According to r2SCAN with HSE06 band edges, Nb vacancy in KNbS2 (P63/mmc) (remark: further charges may be stable) has a transition level above valence band (0/-1) of 0.23 eV, a transition level below conduction band (0/-1) of 1.05 eV, a transition level above valence band (-1/-2) of 0.91 eV and a transition level below conduction band (-1/-2) of 0.37 eV.
According to DD-RSH-CAM, Pr on Ag's site in AgCuZnSnSe4 (I-4) (remark: further charges may be stable; 4f levels left out) has a transition level above valence band (+2/0) of 0.78 eV and a transition level below conduction band (+2/0) of 0.28 eV.
At the r2SCAN+rVV10 with HSE06 band edges level, a H interstitial in SiS2-type BeCl₂ (remark: further charges may be stable) shows a transition level above valence band (+1/-1) of 3.69 eV and a transition level below conduction band (+1/-1) of 4.16 eV.
According to HSE06 hybrid DFT, a H interstitial in coesite (SiO₂) has a transition level above valence band (+1/-1) of 5.02 eV and a transition level below conduction band (+1/-1) of 2.68 eV.
At the DD-RSH-CAM level, interstitial H in Mg4Se3S (Pmn21) shows a transition level above valence band (+1/-1) of 2.78 eV and a transition level below conduction band (+1/-1) of 2.03 eV.
According to r2SCAN with HSE06 band edges, an O-site vacancy in V₂Te₂O₉ (P2₁/c, monoclinic) (4e site (0.19, 0.64, 0.95)) (remark: further charges may be stable) has a transition level above valence band (+2/+1) of 2.10 eV and a transition level below conduction band (+2/+1) of 1.13 eV.
At the HSE06 hybrid DFT level, Zr on Y's site in YBi(PO4)2 (I-4m2) shows a transition level above valence band (+1/0) of 4.38 eV and a transition level below conduction band (+1/0) of 1.86 eV.
At the r2SCAN with HSE06 band edges level, Al incorporated on the Be sublattice in BeSiP₂ (I-42d, tetragonal) shows a transition level above valence band (+1/0) of 1.82 eV and a transition level below conduction band (+1/0) of 0.05 eV.
At the r2SCAN meta-GGA level, Li on Al's site next to Li on Al's site in wurtzite AlN (P63mc) (remark: Li_Al–Li_Al(-4) may not be converged; Li_Al–Li_Al can rearrange into a lower defect) shows a transition level above valence band (-3/-4) of 3.05 eV.
According to r2SCAN+rVV10 with HSE06 band edges, Sm incorporated on the K sublattice in cubic CsK₂Sb (remark: further charges may be stable; 4f levels left out) has a transition level above valence band (+2/+1) of 1.24 eV and a transition level below conduction band (+2/+1) of 0.53 eV.
At the DD-RSH-CAM level, Te on the S site in ordered MgTe₀.₇₅S₀.₂₅ (Pmn2₁, orthorhombic) (remark: further charges may be stable) shows a transition level above valence band (+2/0) of 0.13 eV and a transition level below conduction band (+2/0) of 3.90 eV.
According to r2SCAN with HSE06 band edges, K incorporated on the Ba sublattice in witherite (BaCO₃) (remark: further charges may be stable) has a transition level above valence band (0/-1) of 1.60 eV and a transition level below conduction band (0/-1) of 4.68 eV.
According to HSE06 hybrid DFT, a Li interstitial in Sc₂S₃ (Fddd, orthorhombic) has a transition level above valence band (+1/0) of 1.97 eV and a transition level below conduction band (+1/0) of 0.02 eV.
According to HSE06 hybrid DFT, S incorporated on the N sublattice in CaCN₂ (R-3m, rhombohedral) has a transition level above valence band (+1/0) of 2.76 eV, a transition level below conduction band (+1/0) of 2.06 eV, a transition level above valence band (0/-1) of 3.07 eV and a transition level below conduction band (0/-1) of 1.75 eV.
According to HSE06 hybrid DFT, a H interstitial in Ca₃Al₂P₄ (C2/c, monoclinic) has a transition level above valence band (+1/-1) of 1.18 eV and a transition level below conduction band (+1/-1) of 0.75 eV.
At the DD-RSH-CAM level, Li on Sr's site in SrY2S4 (Pnma) shows a transition level above valence band (+1/-1) of 0.64 eV and a transition level below conduction band (+1/-1) of 2.63 eV.
According to r2SCAN with HSE06 band edges, N incorporated on the O sublattice in ZnTa₂O₆ (P4₂/mnm, tetragonal) (Wyckoff position 4f (0.31, 0.31, 0)) has a transition level above valence band (+1/0) of 0.98 eV, a transition level below conduction band (+1/0) of 3.49 eV, a transition level above valence band (0/-1) of 1.45 eV and a transition level below conduction band (0/-1) of 3.02 eV.
At the r2SCAN with HSE06 band edges level, a Ca-site vacancy in Ca₂AgBiS₄ (Fmm2, orthorhombic) (remark: further charges may be stable) shows a transition level above valence band (-1/-2) of 0.28 eV and a transition level below conduction band (-1/-2) of 1.03 eV.
According to PBE0, a N-site vacancy in sinoite (Si₂N₂O) (remark: v_N can rearrange into a lower defect) has a transition level above valence band (-1/-2) of 6.56 eV.
According to r2SCAN with HSE06 band edges, a N-site vacancy in Y₂(CN₂)₃ (R-3c, rhombohedral) has a transition level above valence band (+1/0) of 3.79 eV, a transition level below conduction band (+1/0) of 1.43 eV, a transition level above valence band (0/-1) of 4.26 eV, a transition level below conduction band (0/-1) of 0.96 eV, a transition level above valence band (-1/-2) of 4.89 eV and a transition level below conduction band (-1/-2) of 0.33 eV.
According to HSE06 hybrid DFT, N incorporated on the O sublattice in UO₂Cl₂ (Pnma, orthorhombic) (on the 4c site with fractional coordinates (0.33, 0.25, 0.29)) has a transition level above valence band (+3/+2) of 0.05 eV, a transition level below conduction band (+3/+2) of 3.38 eV, a transition level above valence band (0/-1) of 0.85 eV and a transition level below conduction band (0/-1) of 2.58 eV.
According to HSE06 hybrid DFT, Ca incorporated on the Y sublattice in bixbyite Y₂O₃ (remark: the host may rearrange around Ca_Y(+1)) has a transition level above valence band (+1/0) of 0.37 eV and a transition level below conduction band (+1/0) of 5.28 eV.
At the r2SCAN+rVV10 with HSE06 band edges level, Li incorporated on the Zn sublattice in AgZn₂AlTe₄ (I-42m, tetragonal) shows a transition level above valence band (0/-1) of 0.05 eV and a transition level below conduction band (0/-1) of 2.03 eV.
According to r2SCAN with HSE06 band edges, F incorporated on the O sublattice in Ba₂Y₂O₅ (C2/m, monoclinic) (crystallographic site 2a located at 0, 0, 0) has a transition level above valence band (+1/0) of 4.32 eV and a transition level below conduction band (+1/0) of 0.03 eV.
According to HSE06 hybrid DFT, F on Se's site in Ba2AsSe3Br (Pnma) (site 8d at 0.21 0.0 0.42) has a transition level above valence band (+1/0) of 1.04 eV, a transition level below conduction band (+1/0) of 1.55 eV, a transition level above valence band (0/-1) of 1.59 eV and a transition level below conduction band (0/-1) of 1.00 eV.
At the DD-RSH-CAM level, the Zr self-interstitial in Zr₂WO₄(PO₄)₂ (Pbcn, orthorhombic) shows a transition level above valence band (+4/+3) of 4.51 eV, a transition level below conduction band (+4/+3) of 3.07 eV, a transition level above valence band (+3/+2) of 5.19 eV and a transition level below conduction band (+3/+2) of 2.38 eV.
At the HSE06 hybrid DFT level, C incorporated on the O sublattice in litharge (PbO) (remark: further charges may be stable) shows a transition level above valence band (+4/+3) of 0.13 eV, a transition level below conduction band (+4/+3) of 1.83 eV, a transition level above valence band (+3/+2) of 0.84 eV, a transition level below conduction band (+3/+2) of 1.12 eV, a transition level above valence band (+2/-1) of 1.35 eV and a transition level below conduction band (+2/-1) of 0.61 eV.
According to DD-RSH-CAM, Cl vacancy in InSb2S4Cl (C2/m) (remark: further charges may be stable) has a transition level above valence band (+1/-1) of 2.23 eV and a transition level below conduction band (+1/-1) of 0.08 eV.
At the r2SCAN+rVV10 with HSE06 band edges level, Mg on the In site in MgInAlTe₄ (I-4, tetragonal) (remark: further charges may be stable) shows a transition level above valence band (0/-1) of 0.46 eV and a transition level below conduction band (0/-1) of 1.72 eV.
According to DD-RSH-CAM, Ge on the Cd site in chalcopyrite CdGeAs₂ (remark: further charges may be stable) has a transition level above valence band (+2/+1) of 0.52 eV and a transition level below conduction band (+2/+1) of 0.07 eV.
According to r2SCAN meta-GGA, a defect pair of a Ga-site vacancy and a F interstitial in alpha-GaN (remark: v_Ga–F_i can rearrange into a lower defect) has a transition level above valence band (-1/-2) of 1.56 eV.
At the HSE06 hybrid DFT level, an O-site vacancy in Sr₃Sc₄O₉ (R3, rhombohedral) (9b position, fractional coordinates 0.01, 0.57, 0.03) (remark: The perfect crystal gains by a distortion that a defect or a carrier set off in another calculation, so it is probably unstable at 0 K, and these numbers are for the undistorted form) shows a transition level above valence band (+2/+1) of 3.69 eV, a transition level below conduction band (+2/+1) of 1.38 eV, a transition level above valence band (+1/0) of 4.09 eV, a transition level below conduction band (+1/0) of 0.98 eV, a transition level above valence band (0/-1) of 4.69 eV and a transition level below conduction band (0/-1) of 0.38 eV.